[DFT-r2SCAN] tetragonal Cu₂HgPbTe₄ (#121): theoretical density = 6.965 g/cm3, average nearest-neighbor distance = 2.658 Å, a = 6.297 Å, unit-cell parameter c = 12.57 Å, average distance from the Pb site to its 4 nearest neighbors = 2.927 Å
[DFT-r2SCAN] NbVC (P4/nmm): theoretical density = 7.070 g/cm3, average nearest-neighbor distance = 2.057 Å, a = 3.166 Å, unit-cell parameter c = 7.304 Å, mean distance between the V site and its first-shell neighbors = 1.995 Å
[DFT-PBE] HfTiO4 (Pc): theoretical density = 7.292 g/cm3, average nearest-neighbor distance = 1.924 Å, a = 4.976 Å, lattice parameter b = 4.985 Å, unit-cell parameter c = 5.367 Å, lattice angle β of the conventional cell = 96.62 degrees; vs experiment: HfTiO4 (Pbcn): density 7.21 g/cm³
[DFT (LDA)] Al2SbAs (P-4m2): theoretical density = 4.080 g/cm3, average nearest-neighbor distance = 2.539 Å, a = 4.169 Å, unit-cell parameter c = 17.61 Å, average distance from the Al site to its 4 nearest neighbors = 2.551 Å
[DFT-PBE] tetragonal Ge (#96): theoretical density = 5.578 g/cm3, average nearest-neighbor distance = 2.522 Å, a = 6.014 Å, unit-cell parameter c = 7.173 Å, d_min(Ge–any atom) = 2.522 Å; vs experiment: density 5880 kg/m³ (γ, tP12, metastable, decompressed from high pressure), a = 5.93, c = 6.98 Å (γ-Ge, tetragonal, decompressed from β-Ge)
[DFT-PBEsol] rhombohedral Ta₂Nb₂WB₅ (#166): theoretical density = 11.17 g/cm3, average nearest-neighbor distance = 2.264 Å, a = 3.205 Å, unit-cell parameter c = 39.37 Å, average distance from the B site to its 6 nearest neighbors = 2.269 Å
[DFT-PBE] hexagonal YNbInC (#186): theoretical density = 6.828 g/cm3, average nearest-neighbor distance = 2.492 Å, a = 3.353 Å, unit-cell parameter c = 15.42 Å, average distance from the Y site to its 3 nearest neighbors = 2.450 Å
[DFT-PBE] orthorhombic SiSSe (#24): theoretical density = 3.041 g/cm3, average nearest-neighbor distance = 2.209 Å, a = 5.697 Å, lattice parameter b = 5.939 Å, unit-cell parameter c = 8.981 Å, average distance from the Si site to its 4 nearest neighbors = 2.232 Å; vs experiment: SiSSe (phase not stated): density 2.67 g/cm³ (orthorhombic, shock-synthesised, X-ray density)